Simulation summary

GaAs (F-43m) with Be on 3.7% of the Ga sites (8.1×10²⁰ cm⁻³), periodic array of neutral dopants, at the undoped r2SCAN lattice, site symmetry -43m
functional: r2SCAN meta-GGA
remark: not checked against measurements
mean NN distance d$_{NN}$ of Be: 2.305 Å
deviation of the beryllium position from the ideal site: 0.00 Å
mean nearest-neighbour distance at the substitution site in the pristine host: 2.454 Å

InGaZnO$_4$:Be (R3m, 25% substitution on the Zn site, [Be] = 3.1×10²¹ cm⁻³), crystal with Ga and Zn in separate layers, periodic array of neutral dopants, at the undoped r2SCAN lattice, site symmetry 3m
functional: r2SCAN meta-GGA
remark: not checked against measurements
mean NN distance d$_{NN}$ of Be: 1.758 Å
length of the shortest bond to beryllium: 1.691 Å
longest bond distance from Be to its first coordination shell: 1.780 Å
deviation of the beryllium position from the ideal site: 0.07 Å
mean nearest-neighbour distance at the substitution site in the pristine host: 1.987 Å

InAs (F-43m) with Be on 3.12% of the In sites (5.6×10²⁰ cm⁻³), periodic array of neutral dopants, at the undoped r2SCAN+rVV10 lattice, site symmetry -43m
functional: r2SCAN meta-GGA
remark: not checked against measurements
mean NN distance d$_{NN}$ of Be: 2.333 Å
deviation of the beryllium position from the ideal site: 0.00 Å
mean nearest-neighbour distance at the substitution site in the pristine host: 2.634 Å